First-principles data

Within GGA-PBE, the (111) AuCu3-type YSn₃ surface [Pm3̄m, #221] (film 8.1 angstroms in thickness) is found to have a vacuum work function of 4.0 eV.